[r²SCAN with HSE06 band edges] monoclinic barium indium oxide (Ba8In8O19) (Cm, No. 8), V_In, site 2a at 0.75 0 0.33 (remark: further charges may be stable): (0/-1) level relative to the valence band maximum = 0.94 eV, (0/-1) level's depth below the conduction band minimum = 1.57 eV, (-1/-2) level relative to the valence band maximum = 1.68 eV, (-1/-2) level's depth below the conduction band minimum = 0.83 eV, (-2/-3) level relative to the valence band maximum = 2.05 eV, (-2/-3) level's depth below the conduction band minimum = 0.46 eV
[r²SCAN with HSE06 band edges] monoclinic Hf3O3N2 (Cm, No. 8), V_O, site 2a at 0.91 0 0.82: number of unpaired electrons (q = +2) = 0.00, number of unpaired electrons (q = +1) = 1, number of unpaired electrons (q = 0) = 0.00, number of unpaired electrons (q = -1) = 1, number of unpaired electrons (q = -2) = 0.00
[hybrid DFT (HSE06)] monoclinic cesium aluminum phosphide (Cs3AlP2) (P21/c, No. 14), (100) facet, outermost layer Cs, subsurface Cs and Cs, from the bulk band edges: valence band maximum below the vacuum level = 2.10 eV
[DFT (r2SCAN)] ScIr3B4 (P63/m), (11-20) surface, ending in Sc2B2 over B and, on the other side, ending in B over Ir: average surface energy of the two slab faces = 2.59 J/m^2, mean tensile surface stress averaged over in-plane directions = 2.6 N/m